We ran DFT-HSE06 on B2PN (#38) and found that its theoretical E_gap is 0.98 eV.